DFT results

* Pd8Ga2Te (#12), (20-1) face: PET-MAD, on structures that it relaxed and DFT didn't (remark: on (20−1), nearest to Pd) activation energy for H2* dissociation (ML potential energies and geometries) 0.07 eV, transition-state energy for H2 dissociation (MLIP energies and geometries) -0.08 eV, H2 dissociation final-state energy E_FS (adjacent fragments, ML potential energies and geometries) -0.28 eV